1. surface-fluorinated wurtzite ZnO(10-10), θ(F) = 11.9 nm⁻², ligand transfer F* + B(NMe2)3 → NMe2* + BF(NMe2)2, which hands NMe2 to a top Zn atom (originally bonded to 4 F and 1 O), cell area 1.34 nm²: HSE06-D3(BJ)//r2SCAN+rVV10 (remark: r2SCAN+rVV10 missed its lab check on barriers; a structure isn't fully relaxed; its electronic state is in doubt; other bonds change too; the path was followed in a higher electronic state; the surface is metastable, as it has a lower form) activation barrier (from the adsorbed state) 0.95 eV, transition-state energy (relative to the separated reactants) 0.32 eV, reverse barrier (from the adsorbed products) 1.23 eV
2. Ge(111), with one H on each top Ge atom, etch step (*Ge)GeH2Cl → *GeCl + GeH2(g) (GeH2 leaving), 1.25 nm² cell: rev-vdW-DF2//r2SCAN+rVV10 (remark: r2SCAN+rVV10 missed its lab check on barriers; the products lie above the transition state; the saddle covers only part of the step) activation barrier 1.42 eV, overall barrier (largest rise from any state to a later one, desorption included) 2.04 eV
3. α-cristobalite SiO2(101) with 4.9 single Si-OH groups per nm², reaction O-H* + BCl3 → O-BCl2* + HCl (first ligand exchange), surface supercell of 1.63 nm²: HSE06-D3(BJ)//r2SCAN+rVV10 (remark: r2SCAN+rVV10 missed its lab check on barriers; a lower path may exist; other bonds change too) activation barrier (from the adsorbed state) 0.39 eV, overall barrier (largest rise from any state to a later one, desorption included) 0.44 eV
4. bare Ta(110) surface, reaction WCl4* → WCl3* + Cl* (further dissociation; following WCl5 → WCl4* + Cl*; the grafted W is bonded to four Ta of the surface), surface supercell of 1.23 nm²: RPBE//r2SCAN+rVV10 (remark: not checked against measurements; the starting surface has a lower form) activation barrier -0.01 eV
5. OH-terminated amorphous Al2O3 (7.2 OH/nm²), reaction O-H* + WF6 → O-WF5* + HF (first ligand exchange), surface supercell of 1.11 nm²: RPBE//r2SCAN+rVV10 (remark: r2SCAN+rVV10 missed its lab check on barriers; one patch of a glass that a learned potential made; other bonds change too) activation barrier (from the adsorbed state) 0.08 eV, transition-state energy (relative to the separated reactants) 0.24 eV, reverse barrier (from the adsorbed products) 0.64 eV, overall barrier (largest rise from any state to a later one, desorption included) 0.26 eV
6. clean NiO(100), etch step COF2(g) → COF (on 1 Ni and 1 O) + F (on 2 Ni), with the surface's Ni-O parted (COF2 breaking its C-F bond), cell area 1.38 nm²: RPBE//r2SCAN+rVV10 (remark: not checked against measurements; a higher saddle may lie on the way; a lower path may exist; no Hubbard U; the path starts from an adduct; the saddle covers only a later part of the step; the saddle covers only part of the step; the saddle may be that of another motion) activation barrier (from the adsorbed state) 0.11 eV, transition-state energy (relative to the separated reactants) 0.11 eV, reverse barrier 0.19 eV
7. otherwise clean GaAs(111)A-(2×2), reaction H2(g) + Cl* → H* + HCl(g) (exchange with a surface group; the molecule's H atom bonds to the surface group's Cl atom, and the rest of the molecule stays on the surface) at a surface Ga atom, H* on an As next to the site, 1.66 nm² cell: rev-vdW-DF2//r2SCAN+rVV10 (remark: not checked against measurements) activation barrier (largest rise from a minimum to a saddle) 0.94 eV, transition-state energy (relative to the separated reactants) 0.88 eV, reverse barrier (from an intermediate) 0.49 eV, overall barrier (largest rise from any state to a later one, desorption included) 1.24 eV
8. beta-ZrF4 (100), ligand transfer F* + SiHCl(CH3)2 → H* + SiFCl(CH3)2, which hands H to a top Zr atom (originally bonded to 6 F), cell area 1.54 nm²: ωB97M-V//r2SCAN+rVV10 (remark: r2SCAN+rVV10 missed its lab check on barriers; a lower path may exist) activation barrier (from the adsorbed state) 0.95 eV, transition-state energy (relative to the separated reactants) 0.28 eV, reverse barrier (from the adsorbed products) 0.49 eV, overall barrier (largest rise from any state to a later one, desorption included) 1.62 eV
9. Si0.5Ge0.5(100)-(2×1), with one H on each dimer atom, etch step F2(g) → 2 F (together on its neighbour Si), with the surface's Si-Si and Si-Ge parted, and Si-Ge formed (the first reaction of F2 near the Si-Si back bond of (*Ge)(*GeH)(*Si)SiH), near the site: one Si that starts bonded to Si at 2.36, Si at 2.36, Si at 2.39 and Ge at 2.41 Å, 1.22 nm² cell: r2SCAN+rVV10 (remark: this method missed its lab check on barriers; another bond may react more easily; no saddle was found; one random arrangement of the alloy) activation barrier (from the start of the path) 0.00 eV
10. hydroxylated rutile SnO2(110), with 4.7 terminal OH and 4.7 bridging OH per nm², reaction O-H* + O-SnMe(NMe2)2* → (O)2SnMe(NMe2)* + HNMe2 (later ligand exchange; following O-H* + SnMe(NMe2)3 → O-SnMe(NMe2)2* + HNMe2; the grafted Sn is bonded to one O and one OH of the surface), 1.29 nm² cell: HSE06-D3(BJ)//r2SCAN+rVV10 (remark: r2SCAN+rVV10 missed its lab check on barriers; sensitive to the slab's thickness) activation barrier 0.40 eV
11. Si(100)-(2×1) slab fully Br-capped at the dimers, one Br per dimer atom, etch step (*Si)2(*SiBr)SiBr + F(g) → (*Si)2SiBrF + *SiBr• (F• breaking the Si-Si dimer bond), cell area 1.18 nm²: HSE06-D3(BJ)//r2SCAN+rVV10 (remark: this method missed its lab check on barriers; a barrierless path may exist; a lower path may exist; its electronic state is in doubt; other bonds change too; semilocal DFT tends to lower or remove radicals' barriers; the etchant has already bound at the start; the path was followed in a higher electronic state; the saddle may be that of another motion) activation barrier (from the start of the path) 0.81 eV, transition-state energy (relative to the separated reactants) -2.15 eV
12. AlN(10-10), with one NH2 on each top Al and one H on each top N, reaction N-H* + SiH2(NEt2)2 → N-SiH2(NEt2)* + HNEt2 (first ligand exchange), 0.93 nm² cell: r2SCAN+rVV10 (remark: this method missed its lab check on barriers; a higher saddle may lie on the way; crowded by its periodic images) activation barrier (from the adsorbed state) 0.89 eV, transition-state energy (relative to the separated reactants) 0.10 eV, reverse barrier (from the adsorbed products) 0.93 eV, overall barrier (largest rise from any state to a later one, desorption included) 0.89 eV
13. bare MgO(100), etch step NF3(g) → F (on 1 Mg) + NF2 (on 3 Mg and 1 O), with the surface's O-Mg and Mg-O parted (NF3 breaking its N-F bond), 1.41 nm² cell: r2SCAN+rVV10 (remark: not checked against measurements) activation barrier (from the adsorbed state) 1.01 eV, transition-state energy (relative to the separated reactants) 0.66 eV, reverse barrier 1.53 eV, overall barrier (largest rise from any state to a later one) 1.01 eV
14. clean InAs (111)B substrate with the (2×2) surface structure, reaction H2O(g) → OH* + H* (dissociative adsorption) at two atoms of one trimer (bare As and bare As), surface supercell of 1.92 nm²: HSE06-D3(BJ)//r2SCAN+rVV10 (remark: r2SCAN+rVV10 missed its lab check on barriers) activation barrier (from the adsorbed state) 1.53 eV, transition-state energy (relative to the separated reactants) 1.24 eV, reverse barrier 0.77 eV, overall barrier (largest rise from any state to a later one) 1.53 eV
15. amorphous Si3N4 with NH2 and NH surface densities of 4.3 and 4.3 nm⁻², etch step (*N)Si(OH)3 + H2O(g) → *NH + Si(OH)4(g) (H2O breaking the last Si-N back bond, with a neighbouring group of the surface as the proton's relay; once the site has reacted with 2 H2O), at the silicon atom originally bound to oxygen at 1.63, 1.64 and 1.64 Å and to nitrogen at 1.71 Å, with the 1.71 Å bond being cleaved, 1.16 nm² slab model: rev-vdW-DF2//r2SCAN+rVV10 (remark: r2SCAN+rVV10 missed its lab check on barriers; a lower path may exist; its edge-sharing tetrahedra may be unusually reactive; one patch of a glass that a learned potential made; one site of one small amorphous model; the surface is metastable, as it has a lower form) activation barrier (from the adsorbed state) 3.63 eV, transition-state energy (relative to the separated reactants) 3.04 eV, reverse barrier (from the adsorbed products) 3.41 eV
16. hydroxylated monoclinic-phase HfO2(-111) slab with 2.3 on-top OH, 2.3 bridging OH and 2.3 H2O per nm², reaction O-H* + SiH(NMe2)3 → O-SiH(NMe2)2* + HNMe2 (first ligand exchange), surface supercell of 1.31 nm²: HSE06-D3(BJ)//r2SCAN+rVV10 (remark: r2SCAN+rVV10 missed its lab check on barriers) activation barrier (from the adsorbed state) 0.68 eV, transition-state energy (relative to the separated reactants) -0.33 eV, reverse barrier (from the adsorbed products) 1.40 eV, overall barrier (largest rise from any state to a later one, desorption included) 0.68 eV
17. bare bixbyite-type Y2O3(111), ligand transfer O* + SO2Cl2 → O-SO2Cl* + Cl*, which hands Cl to a top Y atom (originally bonded to 5 O), cell area 1.94 nm²: rev-vdW-DF2//r2SCAN+rVV10 (remark: not checked against measurements; a barrierless path may exist; a higher saddle may lie on the way; the saddle covers only a later part of the step) activation barrier (from the adsorbed state) 0.29 eV, transition-state energy (relative to the separated reactants) -0.59 eV, overall barrier (largest rise from any state to a later one) 0.29 eV
18. (100) surface of HfF4, ligand transfer F* + WCl6 → Cl* + WFCl5, which hands Cl to a top Hf atom (originally bonded to 6 F), cell area 1.52 nm²: r2SCAN+rVV10 (remark: this method missed its lab check on barriers) activation barrier (from the adsorbed state) 0.81 eV, transition-state energy (relative to the separated reactants) -0.10 eV, reverse barrier (from the adsorbed products) 0.79 eV
19. bare m-ZrO2(-111) surface, ligand transfer O* + COF2 → O-COF* + F*, which hands F to a top Zr atom (originally bonded to 6 O), cell area 1.33 nm²: HSE06-D3(BJ)//r2SCAN+rVV10 (remark: not checked against measurements; a higher saddle may lie on the way; a lower path may exist; the ligand ends on another atom; the saddle covers only a later part of the step) activation barrier (from the adsorbed state) 0.26 eV, transition-state energy (relative to the separated reactants) -1.59 eV
20. (110)-oriented GaP surface, otherwise free of adsorbates, reaction Cl* + H* → HCl(g) (recombinative desorption) at two bonded surface atoms (Ga-Cl and P-H), simulation cell of area 1.25 nm²: r2SCAN+rVV10 (remark: this method missed its lab check on barriers) activation barrier 1.48 eV, reverse barrier (from the adsorbed products) 0.26 eV, overall barrier (largest rise from any state to a later one, desorption included) 1.59 eV
21. clean (110)-oriented AlSb surface, reaction H2S(g) → SH* + H* (dissociative adsorption; SH goes to the Al atom and H to the Sb atom) at two bonded surface atoms (bare Al and bare Sb), surface supercell of 1.61 nm²: r2SCAN+rVV10 (remark: this method missed its lab check on barriers) activation barrier (from the adsorbed state) 0.86 eV, transition-state energy (relative to the separated reactants) -0.13 eV, reverse barrier 0.68 eV
22. monolayer MoSe2, etch step F2(g) → 2 F (together on 1 Se) (F2 breaking its F-F bond), in-plane cell area of 1.51 nm²: r2SCAN+rVV10 (remark: not checked against measurements; no saddle was found) activation barrier (from the start of the path) 0.00 eV
23. OH-terminated amorphous Ta2O5 (4.7 OH/nm²), reaction O-AlEt2* + H2O → O-AlEt(OH)* + C2H6 (co-reactant's ligand exchange; following O-H* + AlEt3 → O-AlEt2* + C2H6; the grafted Al is bonded to one O and one OH of the surface), surface supercell of 1.27 nm²: RPBE//r2SCAN+rVV10 (remark: r2SCAN+rVV10 missed its lab check on barriers; a lower path may exist; one patch of a glass that a learned potential made) activation barrier (from the adsorbed state) 0.86 eV, transition-state energy (relative to the separated reactants) 0.63 eV, reverse barrier (from the adsorbed products) 2.01 eV
24. H-covered InN(0001) with a 2×2 N-adatom reconstruction, reaction GeH4(g) + H* → GeH3* + H2(g) (exchange with a surface group; the molecule's H atom bonds to the surface group's H atom, and the rest of the molecule stays on the surface) at a surface N adatom, surface supercell of 1.30 nm²: r2SCAN+rVV10 (remark: not checked against measurements) activation barrier (from the adsorbed state) 1.58 eV, transition-state energy (relative to the separated reactants) 1.24 eV, reverse barrier (from an intermediate) 2.24 eV, overall barrier (largest rise from any state to a later one, desorption included) 1.58 eV